r2SCAN run on Ca2Cu6P5 in I4/mmm, No. 139 finished: lattice parameter a = 3.991 Å, length of lattice vector c = 24.45 Å, D_calc = 5.255 g/cm^3, average distance from each atom to its closest neighbor = 2.432 Å, distance from phosphorus to the closest atom in its first coordination shell = 2.247 Å, distance from P to its farthest first-shell neighbor = 2.386 Å; vs observed: a = 4.015, c = 24.657 Å
r2SCAN+D3(BJ) run on C10H8BrN3O2 in P21/m, No. 11, -1% biaxial strain in the (001) plane finished: lattice parameter a = 6.852 Å, b-axis length = 6.666 Å, length of lattice vector c = 11.39 Å, D_calc = 1.871 g/cm^3, average distance from each atom to its closest neighbor = 1.201 Å, distance from nitrogen to the closest atom in its first coordination shell = 1.235 Å
HSE06 run on MgCdZn4S6 in Cm finished: lattice parameter a = 6.794 Å, b-axis length = 11.77 Å, length of lattice vector c = 6.385 Å, D_calc = 3.842 g/cm^3, average distance from each atom to its closest neighbor = 2.375 Å, lattice angle β of the conventional cell = 90.04 deg
r2SCAN+D3(BJ) run on Mo3PtS7Te in Pm, No. 6 finished: lattice parameter a = 5.650 Å, b-axis length = 3.316 Å, length of lattice vector c = 12.75 Å, D_calc = 5.838 g/cm^3, average distance from each atom to its closest neighbor = 2.402 Å, lattice angle β of the conventional cell = 95.89 deg